Calculated properties

compound	space group	case	method	remark	result
YAl3N4	Cm, no. 8	lead incorporated on the aluminum sublattice (PbAl), ordered-alloy cell, site 2a, N coordination number 4, mean interatomic distance to these N atoms 1.96 Å	DFT-HSE06	a charge may not be stable; a further charge may be stable; this method missed its lab check	lowest stable net charge -3 e
Re substituting for Cu in amorphous Cu50Ta50	-	sample mean, one value per site	DFT-r2SCAN	not checked against measurements; a learned potential made the glass; only 2 sites gave a value; sites were chosen for an easy hop of the host's atom	binding energy with an adjacent copper vacancy, positive when binding is favorable 0.05 eV; migration barrier into a neighboring Cu vacancy 0.82 eV
a Si dangling bond (backed by two Si and one O) near the interface of HfO2 on Si(001)	-	0.6 Å into the Si from interface 2, the lower (001) face of Si against HfO2, total charge 0, reaction: among the atoms of Si-F + H2O, a step that breaks Si-F, Hf-O, O-Hf, Hf-O and O-H and forms Si-O, O-Hf, O-H, Hf-F and Hf-O	r2SCAN+rVV10	one path at one site in one model; an end point may not be fully relaxed; the products have a lower arrangement; not checked against measurements	energy of reaction (final minus initial state) 1.41 eV
Si32P4O74 model of phosphosilicate glass with one phosphorus atom per eight silicon atoms	-	reaction Si-O + CH3OH → Si-OCH3 + H-O of one molecule with one Si-O bond, transition state for attack on a representative 1.61 Å Si–O bond, attacked Si coordinated by 4 O, leaving O by 2 Si at 132° to that bond	r2SCAN+rVV10	the glass is a bond-switching model	imaginary frequency ωi of the unstable mode in an otherwise rigid glass 597 cm-1; distance of the departing oxygen atom from the attacked silicon atom 1.89 angstrom; Si–O_mol distance at the attacked Si 1.80 angstrom; distance between the attacking molecule's oxygen and the transferring hydrogen 1.37 angstrom; internuclear distance r from the migrating H to the leaving-group O 1.10 angstrom
substitutional Zn at the Si site 3.3 Å below the Ni/Si-terminated NiSi(010) surface	-	indices refer to a cell with b < a < c	BEEF-vdW on rescaled rev-vdW-DF2 geometries	the same calculation in rev-vdW-DF2 missed its lab check on pure metals	E_sub (Zn replacing Si, solid Zn and Si as references) 0.60 eV; E_segr from a like site at 5.0 Å depth to this site (negative if exothermic) -0.07 eV
gas-phase reaction of IrH(CO)3 with CH3CH2I giving the oxidative-addition product IrH(C2H5)I(CO)3	-	-	transition-state theory with Eckart tunneling on r2SCAN-D4//ωB97X-D3(BJ)	the same calculation in ωB97M-V missed its lab check on rates; may be far slower at low pressure; backside and radical paths weren't searched	log₁₀ of the rate coefficient in cm³ molecule⁻¹ s⁻¹ at 100 °C in the high-pressure limit -27.7; log₁₀ of the rate coefficient in cm³ molecule⁻¹ s⁻¹ at 200 °C in the high-pressure limit -25.1; log₁₀ of the rate coefficient in cm³ molecule⁻¹ s⁻¹ at 300 °C in the high-pressure limit -23.4; log₁₀ of the rate coefficient in cm³ molecule⁻¹ s⁻¹ at 400 °C in the high-pressure limit -22.2
adsorbate-free amorphous InGaZnO4	-	etch step COF2(g) → COF (on 1 Ga and 1 O) + F (on 2 Zn), with the surface's O-Ga and In-O formed (COF2 breaking its C-F bond), in-plane cell area of 1.16 nm²	r2SCAN+rVV10	one patch of a glass that a learned potential made; charges from the smooth valence density	total Bader charge of the gas-derived atoms in the adsorbed product state -0.20 e
gaseous NO	-	name: nitric oxide	binary-encounter-Bethe (BEB) theory on Hartree-Fock orbitals with an ωB97M-V threshold	this method missed its lab check	peak value of the total electron ionisation cross-section Q_ion 2.72 Å²
gaseous In(NH2)(NHtBu)2⁻	-	doublet, anion of: amidobis(tert-butylamido)indium	ωB97X-D3(BJ)	-	distance from the In centre to the nearest ligand N atom 2.136 angstrom; longest center-to-ligand In–N distance 2.152 angstrom; min ∠N-In-N 103 deg; maximum N-In-N angle 110 deg
bare monoclinic WO3(001)	-	etch step SOCl2(g) → 2 Cl (each on 1 W) + SO (on 1 O) (SOCl2 breaking its S-Cl bond), 1.08 nm² cell	transition-state theory on RPBE//r2SCAN+rVV10	not checked against measurements	log10 of the reaction rate per free site (s⁻¹) from the gas at 1 Torr and 25 °C -22.8; log10 of the reaction rate per free site (s⁻¹) from the gas at 1 Torr and 250 °C -13.0; log10 of the reaction rate per free site (s⁻¹) from the gas at 1 Torr and 600 °C -7.6
reaction Cu(Me-amd)* → Cu* + Me-amd* on Al-terminated θ-CuAl2(001) precovered with 6.8 CH3 per nm²	-	1.46 nm² cell, Me-amd: N,N'-dimethylacetamidinate	r2SCAN+rVV10//rev-vdW-DF2	the same calculation in rev-vdW-DF2 missed its lab check on clean surfaces' barriers; the surface itself rearranges; the layer rearranges into a higher form than its reference, and a lower one may exist; the saddle has no imaginary mode on a rigid slab	activation barrier relative to the adsorbed reactant 0.43 eV
GaAl3P4	P-43m, no. 215	gadolinium incorporated on the aluminum sublattice (GdAl), alloy with ordered site occupancies	DD-RSH-CAM	-	nearest-neighbor Gd-P distance (charge state 0) 2.66 angstrom; magnitude of the Gd displacement from its lattice site for defect charge 0 0.03 angstrom
α-cristobalite SiO2(101) with 4.9 Q³ silanols/nm²	-	C atom (in C6H18ClSb2Si2; bonded to 3 H and Si; one of 6 alike) of the adsorbed product of the step O-SbCl2* + Sb(SiMe3)3 → O-SbCl(Sb(SiMe3)2)* + SiMe3Cl (earlier: SbCl3 binds at O-H and loses Cl as HCl), adsorbed at an areal density of 0.61/nm²	HSE06 ΔSCF on r2SCAN+rVV10 geometries	its lab check passed, but had no case like this; the product may have lower forms; less sure, as electrons probably drifted into a level that the hole pulls down	C 1s BE (vs. E_vac of the adsorbate-free surface, one-point calibration to experiment) 289.54 eV
Ru(10-10) with 1.1 Cl per nm² on its terrace	-	etch step *RuO + *Cl → RuOCl(g) (the Ru is an adatom, and takes Cl from the terrace), 0.92 nm² cell	RPBE//r2SCAN+rVV10	not checked against measurements; its electronic state is in doubt; r2SCAN+rVV10's magnetism here may be an artefact	reaction energy excluding product desorption 0.06 eV; E(adsorbed product, lowest form found) − E(reactant state) -0.32 eV
amorphous mixed oxide of indium, gallium and zinc in the atomic proportions 1:1:4	-	Zn atom (neighbours O at 1.88, 1.89 and 1.91 Å; nearest metal Zn at 2.87 Å; 2.3 Å from the defect) at an O vacancy holding one H (charge 0; as H on metal; the missing O was bonded to 1 Ga and 2 Zn; nearest metals Ga at 1.9 Å, Zn at 2.0 Å, Zn at 2.3 Å, In at 2.8 Å and Zn at 3.5 Å)	LAK on r2SCAN geometries	not checked against measurements; a learned potential made the glass; it may ionize in a larger cell; the isotropic part lacks core polarization; this form is never the stable one in HSE06	⁶⁷Zn isotropic hf coupling 10.2 MHz; smallest-magnitude principal value of the ⁶⁷Zn hyperfine tensor 8.5 MHz; intermediate-magnitude ⁶⁷Zn A-tensor principal component 9.3 MHz; largest-magnitude ⁶⁷Zn A-tensor principal component 12.7 MHz
Ge(100)-(2×1), with one H on each dimer atom	-	etch step (*Ge)2(*GeH)GeH + F2(g) → (*Ge)2(*GeH)GeF + HF(g) (F2 replacing H), 1.28 nm² cell	HSE06-D3(BJ)//r2SCAN+rVV10 with a ωB97M-V cluster correction	r2SCAN+rVV10 missed its lab check on barriers; a lower path may exist; for an etchant aimed at that atom, though a free one may go elsewhere; no saddle was found; the molecule's second half may instead land elsewhere or escape	overall Ea (max. rise from any state to a later one, incl. desorption) 0.17 eV
zircon-type ZrSiO4	-	lanthanum–lanthanum defect pair (LaZr–LaZr), charge +2, spin 2, about C2 symmetry, nucleus: O with 1 Si at 1.66 Å, 1 Zr at 2.15 Å and 1 La at 2.73 Å, 5.14 Å from the atom with the most spin, mean of 2 alike	DD-PBE0 on HSE06 geometries	the defect's images may have set the spin's place	isotropic hyperfine interaction with the oxygen-17 nucleus -16.1 MHz; anisotropic part b of the ¹⁷O hyperfine interaction (A∥ = a_iso + 2b) -20.5 MHz; ¹⁷O NQCC -8.35 MHz; Voronoi spin population of the atom 0.506 electrons
2H-MoSe2 (P63/mmc) with a substitutional Os_Mo density of 6.7×10²⁰ cm⁻³ (4.17% of the Mo sublattice)	-	bulk layered host, neutral dopants in periodic supercell geometry, lattice held at undoped r2SCAN+rVV10 values, site sym. mm2, w/o SOC	LAK on r2SCAN+rVV10 geometries	not checked against measurements; another form is close in energy, and other methods may prefer it; one dopant per cell can't show mixed charge states	number of free carriers per dopant atom in the host bands 0.00
monoclinic HfO2	P21/c	C on O's site next to Zr on Hf's site, charge -1, spin 1/2, on the O site with 4 Hf at a mean 2.20 Å, about C1 symmetry, nucleus: O with 3 Hf at 2.04 to 2.15 Å, 2.92 Å from the atom with the most spin	DFT-HSE06	this charge is never the stable one	integrated p spin density inside the atomic PAW sphere 0.018 electrons
surface-hydroxylated m-ZrO2(-111) (4.5 OH_br/nm²)	-	C atom (bonded to 3 F and C) of intact adsorbed CF3COOH, adsorbed at an areal density of 0.75/nm²	r2SCAN+rVV10	at best metastable, as a reacted form is lower; a bond of the surface opens	minimum C–F bond length 1.33 angstrom; longest C-F bond distance 1.35 angstrom; bonded C–C distance 1.55 angstrom; height along the surface normal, measured from the adsorbate-free slab's topmost heavy atom 1.7 angstrom
alpha-gallium mononitride	-	vacancy–manganese defect pair (VGa–MnGa), q = 0, S = 5/2, approximate Cs symmetry	r2SCAN on HSE06 geometries	may be spin-contaminated	sum of Ga atomic spin populations 0.09 electrons; sum of Mn atomic spin populations 2.96 electrons; sum of N atomic spin populations 1.95 electrons
SiC (carborundum)	F-43m, no. 216	Si-site B in the core of the 30° Si-core Shockley partial, Burgers vector 1/6⟨112⟩, line along ⟨110⟩, glide plane (111), core structure: glide set, with its core atoms paired along the line, one defect per 12.3 Å of line	HSE06 on r2SCAN geometries	not checked against measurements	thermodynamically stable defect charge state at the core, midgap Fermi level 1 e; most stable charge state in the bulk with the Fermi level at mid-gap -1 e; Fermi level above the bulk VBM at which the defect at the core changes between charge states +1 and 0 1.88 eV; Fermi level above the bulk VBM at which the defect at the core changes between charge states 0 and -1 1.89 eV; ε(0/-1) − E_VBM in the bulk 0.39 eV
Nb_3/O-TiN(111) (full O layer on the next N sites)	-	no reaction with the surface	r2SCAN+rVV10	this method missed its lab check; rests on an intact structure that is metastable against reacting with the surface; an idealized termination	ΔE(upright or heaped − flat-lying) 1.02 eV
gas-phase protolysis Cu(acac)2 + H2O2 → Cu(acac)(OOH) + Hacac	-	Hacac: acetylacetone (enol), acac: acetylacetonate	ωB97X-D3(BJ)	-	ΔrS(298 K, 1 bar) 34.4 J/(mol K); ΔZPE of reaction 1.4 kJ/mol